DFT results

When a bismuth substitutional on arsenic (BiAs) in AgAsS (space group Pnma) (1 out of 8) is calculated with DFT-HSE06, the calculated widest gap near the Fermi level is 0.588 eV and the calculated gap between filled and empty levels is 0.588 eV. We ran PET-OMAD-S (machine-learned potential) on the (001) face of Au$_{3}$Pd$_{2}$La$_{2}$ (space group C2/m) (20.1 Å thick film) and found that its surface energy is 1.08 J/m². When Sc$_{8}$Te$_{3}$Se (space group Amm2) is calculated with r2SCAN+SOC, the density of states within about 0.4 eV of the Fermi level is 0.822 states/eV per atom. When the (10$\bar{1}$0) face of Pd$_{6}$SiSb$_{2}$ (space group P$\bar{6}$2m) (18.1 Å thick film) is calculated with DFT-HSE06 (remark: doubtful: it includes the strain energy of another functional's geometry), the surface energy is 0.81 J/m². We ran DFT-HSE06 on a bromine substitutional on sulfur (BrS) (site 1 of 2) in a sheet of SnTiZrS$_{6}$ (1 out of 24) and found that its electron affinity is 5.64 eV. We ran MS1 on the (100) face of Ag$_{3}$W$_{5}$ (space group Immm) (8.3 Å thick film) (remark: doubtful: it includes the strain energy of another functional's geometry) and found that its surface energy is 2.64 J/m². When the neutral indium vacancy (VIn) (site 1 of 5) in In$_{7}$AgBa$_{2}$ (space group P$\bar{4}$m2) (30-site supercell) is calculated with SOGGA, the density of states within about 0.4 eV of the Fermi level is 0.447 states/eV per atom. When an antimony substitutional on cobalt (SbCo) in cobalt metaborate (space group C2/c) (doped with 25% antimony) is calculated with PBEsol+U (remark: not the ground state), the net spin moment of the cell is 8 μB and the largest spin moment on one atom is 2.563 μB. When the neutral gallium vacancy (VGa) (13-fold site) in Ga$_{2}$Ir (space group P$\bar{6}$2m) (27-site supercell, μ_Ga at the Ga-rich limit) is calculated with DFT-r2SCAN, the defect formation energy is 0.92 eV. We ran r2SCAN-L on a neutral Se vacancy (site 1 of 3) in a sheet of WMoSSe3 (36-atom cell) (remark: doubtful) and found that its electron affinity is 4.50 eV. When Al$_{4}$Ga$_{3}$AgSr$_{2}$ (space group P$\bar{4}$m2) is calculated with DFT-r2SCAN, the lattice constant a is 4.364 Å and the lattice constant c is 11.13 Å. We ran MACE-MPA-0 (machine-learned potential) on Zn$_{5}$NbHf$_{4}$ (space group P4/mmm) and found that its lowest optical phonon at the zone centre (negative if imaginary) is 52.94 cm⁻¹. When the neutral lanthanum vacancy (VLa) (next to 18 Pt) in NiPt$_{4}$La (space group P$\bar{3}$1m) (36-site supercell) is calculated with DFT-r2SCAN, the mean outward shift of the defect site's first shell of neighbours is -0.028 Å and the largest shift of a host atom is 0.115 Å. When a K atom occupying a Rb lattice site in cubic InLiRb2F6 (space group Fm-3m, No. 225) (1/8 substitution) is calculated with DFT-PBEsol, the substitution energy is 0.00 eV. We ran DFT-r2SCAN on Ga$_{4}$B$_{2}$N$_{4}$AsP (space group Cm) and found that its shear modulus (Hill average) is 113.0 GPa, its Young's modulus (Hill average) is 278.3 GPa, its energy of mixing from Ga2BN2P and Ga2BN2As in the Imm2 structure is 1.629 meV/atom, its Poisson's ratio (Hill average) is 0.231, its Vickers hardness (empirical estimate) is 17.06 GPa and its longitudinal speed of sound in a polycrystal is 7.746 km/s. When Al$_{2}$InC (space group P6$_{3}$/mmc) is calculated with DFT-r2SCAN, the energy of formation is -0.05 eV per atom. When Sn substituting for Al in Co2FeAl (space group Fm-3m) (1 in 8) is calculated with DFT (LDA), the net spin moment of the cell is 39.77 μB and the largest spin moment on one atom is 2.663 μB. When Cd substituting for Ca in CaHfNi2 (space group P4/mmm) (12.5% Cd) is calculated with optPBE-vdW, the density of states within about 0.4 eV of the Fermi level is 0.637 states/eV per atom. When Ag$_{4}$Mg$_{7}$Ca$_{3}$ (space group C2/m) is calculated with DFT-r2SCAN, the density of states within about 0.4 eV of the Fermi level is 0.500 states/eV per atom. We ran DFT-PBEsol on the (010) face of Sn$_{4}$InSr (space group Immm) (7.0 Å thick film) and found that its work function is 3.92 eV. When the (010) face of Al$_{4}$TaTi (space group Cmcm) (12.2 Å thick film) is calculated with DFT-r2SCAN, the mean distance to the nearest neighbour is 2.714 Å, the distance between the film's outermost nuclei is 10.36 Å and the shortest distance between two atoms is 2.664 Å. We ran HSEsol on the (100) surface of TaRu (space group Cmmm) (12.2 Å film) and found that its calculated band gap is 0.00 eV. Experimentally, BaTiO3 (phase not stated) has an electron affinity of 3.82 eV (conduction band minimum relative to vacuum). We ran HISS+SOC on the (110) face of barium titanate (space group C2/c) (15.1 Å thick film) and found that its electron affinity is 1.20 eV. We ran DFT-PBEsol on the neutral cobalt vacancy (VCo) (next to 12 Co) in Co$_{7}$Mn (space group Fm$\bar{3}$m) (32-site supercell) and found that its mean outward shift of the defect site's first shell of neighbours is -0.037 Å and its largest shift of a host atom is 0.037 Å. We ran DFT-HSE06 on CsBr2 (space group C2/m) and found that its calculated band gap is 3.10 eV. We ran MS0 on Pd16Te15Cl (space group P-6m2) and found that its density of states within about 0.4 eV of the Fermi level is 0.511 states/eV per atom. When a (001)-oriented film of AgPt$_{5}$Mg$_{6}$ (~14 Å slab cut parallel to the {101} planes of the tetragonal parent structure) is calculated with MS0, the work function is 4.30 eV. We ran DFT-HSE06 on a (11-20) film of SrNiSi2 (about 10 Å thick (on the ordered crystal's own axes), with Pd for the outermost Ni) (remark: doubtful) and found that its density of states within about 0.2 eV of the Fermi level is 0.260 states/eV per atom. We ran SevenNet-0 (machine-learned potential) on the (001) surface of La2In (space group Pnma) (19.5 Å film) and found that its surface energy is 0.60 J/m². We ran DFT (LDA) on Al$_{3}$AsSb$_{2}$ (space group P6$_{3}$mc) and found that its energy of formation is -0.22 eV per atom. We ran optB88-vdW on an antimony substitutional on sulfur (SbS) (next to 3 Mo) in MoWSTe$_{3}$ (space group P3m1) (1 out of 6) and found that its calculated gap between filled and empty levels is 0.000 eV. When a neutral interstitial carbon atom ($\mathrm{C_{i}}$) in ZnCu$_{7}$ (space group Fm$\bar{3}$m) (32-site supercell, μ_Cu at the Cu-rich limit) is calculated with DFT (LDA) (remark: doubtful: it includes the strain energy of another functional's geometry), the defect formation energy is 2.56 eV.